DFT results

Formula  Symmetry  Case  Functional  Remark  Hf 4f BE shift vs. pristine crystal [eV]
HfZrO4  Pc  C on O's site next to C on O's site, polar orthorhombic phase, Hf and Zr in alternate (001) planes, charge +2, on the O site with 2 Hf at 2.04 to 2.13 Å and 1 Zr at 2.17 Å and the O site with 2 Hf at 2.04 to 2.14 Å and 1 Zr at 2.17 Å, atom: Hf with 5 O at 1.96 to 2.16 Å and 2 C at 2.29 to 2.31 Å, 2.3 Å from the defect  HSE06 ΔSCF on r²SCAN geometries  such values missed their lab check, which had only other elements; the frozen core may make Hf's shifts 10 to 20% too large  0.19
monoclinic HfO2  P21/c  N on O's site next to Sn on Hf's site, charge -1, on the O site with 4 Hf at 2.14 to 2.25 Å, atom: Hf with 6 O at 2.06 to 2.26 Å and 1 N at 2.19 Å, 2.2 Å from the defect  PBEsol ΔSCF on r²SCAN geometries  such values missed their lab check, which had only other elements; the frozen core may make Hf's shifts 10 to 20% too large  -0.60